Calculated properties

We ran r²SCAN on Zr5Ga3 [P63/mcm] and found that its modulus of rigidity is 72.3 GPa, its E-modulus is 179 GPa, its lateral contraction ratio ν is 0.24, its density is 6.76 g/cm³, its bulk modulus (K) is 112 GPa and its elastic anisotropy index Aᵁ is 0.04.

When IrCoMnV [Pmmm] is calculated with r²SCAN, the nearest-neighbour Mn–Co distance is 2.55 Å and the nearest-neighbour V–Ir distance is 2.55 Å.

When wurtzite cobalt monoxide is calculated with r2SCAN+U, the m*_DOS (electrons) is 0.38 m₀, the conduction-band effective DOS at room temperature is 5.9e+18 cm⁻³, the spacing of the two lowest conduction bands in the spin channel of the CBM is 1.20 eV, the hole effective mass mh* is 3.7 m₀, the valence band DOS mass is 4.7 m₀ and the effective DOS Nv (T = 300 K) is 2.6e+20 cm⁻³.

When NpAgBr5 [C2/c] is calculated with r2SCAN+U, the Ag 4d orbital occupancy per atom is 9.9, the centroid of the occupied Ag 4d PDOS (E_VBM = 0) is -1.80 eV, the Np 6d orbital occupancy per atom is 2.2, the Np 5f orbital occupancy per atom is 3.8, the centroid of the occupied Np 5f PDOS (E_VBM = 0) is -1.41 eV and the Br 4p orbital occupancy per atom is 5.3.